We ran the RPA on formation and cohesion (on r²SCAN's orbitals) on rhombohedral SrAl<sub>2</sub>As<sub>2</sub>O<sub>7</sub> (space group R32) and found that its cohesive energy by the RPA is 5.17 eV per atom. When orthorhombic Cu<sub>2</sub>ZnSnSe<sub>2</sub>S<sub>2</sub> (space group Fmm2) is calculated with the RPA on formation and cohesion (on r²SCAN's orbitals), the cohesive energy by the RPA is 3.19 eV per atom. We ran the RPA on formation and cohesion (on r²SCAN's orbitals) on GeMoO2 (space group R-3m) and found that its cohesive energy by the RPA is 5.00 eV per atom and its formation energy by the RPA is -1.22 eV per atom. When LiSi2N3 (space group Cmc21) is calculated with the RPA on formation and cohesion (on r²SCAN's orbitals), the cohesive energy by the RPA is 5.36 eV per atom and the formation energy by the RPA is -1.25 eV per atom.